Computed values

* BePbSb2 in I-42d: r²SCAN-L calculated energy band gap 0.00 eV